r2SCAN+rVV10 predicts that the reaction O-SiMe(NMe2)2* + H2O → O-SiMe(NMe2)(OH)* + HNMe2 (co-reactant's ligand exchange; following O-H* + SiMe(NMe2)3 → O-SiMe(NMe2)2* + HNMe2; the grafted Si is bonded to one O of the surface) on α-cristobalite SiO<sub>2</sub>(101) at a hydroxyl coverage of 4.9 nm⁻² (one OH per silanol Si) (1.63 nm² supercell) has a change in the cell's outward dipole (after the step, with any gaseous product gone, from the surface before the step) of -0.23 e Å.
r2SCAN+rVV10 predicts that the etch step (*Si)(*SiH)2Si• + SF4(g) → (*Si)(*SiH)2SiF + SF3(g) (the dangling bond taking F from SF4) on H/Si(110) at a coverage of one H on every top-layer Si atom (1.25 nm² surface cell) has a change in the cell's outward dipole (at the transition state, from the surface before the step) of -0.31 e Å, a Hirshfeld charge of the reacting Si atom (at the transition state) of 0.08 e, a Hirshfeld charge of the reacting S atom (at the transition state) of 0.45 e and a Hirshfeld charge of the reacting F atom (at the transition state) of -0.19 e.
r2SCAN+rVV10 predicts that the etch step (*Ge)2(*SiH)Ge• + SF4(g) → (*Ge)2(*SiH)GeF + SF3(g) (the dangling bond taking F from SF4) on (2×1)-reconstructed Si<sub>0.5</sub>Ge<sub>0.5</sub>(100) surface with each dimer atom terminated by one hydrogen atom (1.22 nm² surface cell) (remark: a structure isn't fully relaxed; one random arrangement of the alloy) has a change in the cell's outward dipole (after the step, with any gaseous product gone, from the surface before the step) of -0.21 e Å.
r2SCAN+rVV10 gives the etch step (*N)2SiF2 + HF(g) + HF(g) → (*N)SiF3 + *NH + HF(g) (HF breaking the Si-N back bond, with a second HF as the proton's relay; once the site has reacted with 1 HF; the site also has a dative bond to *NH2) on β-Si<sub>3</sub>N<sub>4</sub>(0001) (F: 6.0 nm⁻², NH: 6.0 nm⁻²) (1.50 nm² surface cell) (remark: other bonds change too) a change in the cell's outward dipole (after the step, with any gaseous product gone, from the surface before the step) of 0.03 e Å.
r2SCAN+rVV10 predicts that the etch step (*Ge)(*GeH)2Ge(CH3) + H2O(g) → (*Ge)(*GeH)Ge(CH3)(OH) + *GeH2 (H2O breaking the Ge-Ge chain bond) on H/Ge(110) at a coverage of one H on every top-layer Ge atom (1.36 nm² surface cell) has a change in the cell's outward dipole (with the products adsorbed, from the surface before the step) of -0.16 e Å.
r2SCAN+rVV10 gives the reaction O-Ta(NMe2)4* + H2O → O-Ta(NMe2)3(OH)* + HNMe2 (co-reactant's ligand exchange; following O-H* + Ta(NMe2)5 → O-Ta(NMe2)4* + HNMe2; the grafted Ta is bonded to two O of the surface) on hydroxylated monoclinic ZrO<sub>2</sub>(001) surface bearing 7.5 bridging OH per nm² (1.07 nm² supercell) (remark: the saddle covers only a later part of the step) a change in the cell's outward dipole (at the transition state, from the surface before the step) of 0.18 e Å.
r2SCAN+rVV10 predicts that the etch step *Al + *OH + HCl(g) + H2O(g) → *Al-Cl + H2O(g) + H2O(g) (HCl turning OH into H2O, with H2O as the proton's relay) on AlN(0001), with OH on three in four of the top Al atoms and H2O on the rest (1.00 nm² cell) (remark: other bonds change too; the polar slab has an unscreened field; the product has a lower form; the surface is metastable, as it has a lower form) has a change in the cell's outward dipole (after the step, with any gaseous product gone, from the surface before the step) of 0.01 e Å.
r2SCAN+rVV10 predicts that the etch step (*Cl)(*O)(*OH)2AlCl2 → the surface without it + AlCl3(g) (AlCl3 leaving; once the site has reacted with 3 HCl) on amorphous Al<sub>2</sub>O<sub>3</sub> with no adsorbates or capping groups (at the Al that starts bonded to O at 1.87, O at 1.94, O at 1.99, Cl at 2.25, Cl at 2.35 and Cl at 2.43 Å, whose 1.94 Å bond breaks, whose 1.87 Å bond breaks, whose 1.99 Å bond breaks, 1.11 nm² cell) (remark: one patch of a glass that a learned potential made) has a change in the cell's outward dipole (after the step, with any gaseous product gone, from the surface before the step) of 0.81 e Å.
r2SCAN+rVV10 gives the reaction O-H* + SiH4 → O-SiH3* + H2 (first ligand exchange) on hydroxylated m-HfO<sub>2</sub>(-111) surface with 2.3 nm⁻² terminal and 2.3 nm⁻² bridging OH (1.31 nm² supercell) a change in the cell's outward dipole (after the step, with any gaseous product gone, from the surface before the step) of -0.08 e Å.